{"formula": "CO-for-S substitution in a suspended 2H-MoS2 monolayer", "xc": "HSE", "remark": "such values missed their lab check", "trap level Et − Ev (2−/−) [eV]": 2.67, "trap depth Ec − Et (2−/−) [eV]": -0.45, "position of the -1/-2 defect transition level relative to E_vac [eV]": -3.70}
{"formula": "beta-silicon nitride", "case": "Pb on the Si site (Pb_Si), M_tot = 1 μ_B at q = -1, M_tot = 0 μ_B at q = -2", "xc": "HSE", "remark": "one charge is never the lowest (negative U); it has rearranged away from the named sites", "trap level Et − Ev (2−/−) [eV]": 2.43, "trap depth Ec − Et (2−/−) [eV]": 3.33}
{"formula": "alpha-quartz silica", "sg": "P3_221", "case": "N at an interstitial site (N_i)", "xc": "r2SCAN with HSE06 band edges", "remark": "a lower state may be missing; an unsure finite-size correction; the host's gap may be too narrow", "trap level Et − Ev (3−/−) [eV]": 6.34, "trap depth Ec − Et (3−/−) [eV]": 1.46}
{"formula": "Au adatom on free-standing monolayer 2H-WSe2", "xc": "r2SCAN+rVV10+SOC", "remark": "such values missed their lab check", "trap level Et − Ev (0/+) [eV]": -0.22, "trap depth Ec − Et (0/+) [eV]": 1.63, "position of the +1/0 defect transition level relative to E_vac [eV]": -5.31, "trap level Et − Ev (−/0) [eV]": 1.13, "trap depth Ec − Et (−/0) [eV]": 0.29, "position of the 0/-1 defect transition level relative to E_vac [eV]": -3.96}